First-principles data

We ran rev-vdW-DF2 on the next CO adsorbed on the (110) face of molybdenum with an existing adlayer of 7.1 CO/nm² (supercell area of 1.12 nm²) and found that its shortest bond from adsorbate C to surface Mo is 2.06 Å and its C-O bond length within the adsorbate is 1.19 Å.